rev-vdW-DF2 gives tetragonal Y2VPO8 in No. 119 a theoretical widest DOS gap near the Fermi level E_F of 3.018 eV and a theoretical E_LUMO − E_HOMO of 3.018 eV.